DFT results

Formula, Case, Functional, Remark, Soft TO mode frequency for E ∥ a [cm-1], Soft phonon frequency for polarization along b [cm-1], Soft-mode frequency along the c axis [cm-1], Relative contribution of the soft mode to the lattice dielectric constant along a, Soft-mode fraction of the ionic dielectric constant along b, "Soft-mode fraction of the ionic dielectric tensor component ε_ion,cc"
"Zr-doped Sr3Ti2O7 (Ruddlesden-Popper phase, 1 Ti replaced per 2 formula units)", "stress-free, space group C2, the ideal Ruddlesden-Popper cell's axes a ≤ b", DFT (PBEsol), "the same calculation in r2SCAN+rVV10 missed its lab check; the cell is polar, so this may be a frozen ferroelectric's response; its symmetry isn't settled", -3, -3, 193, 0.74, 0.80, 0.22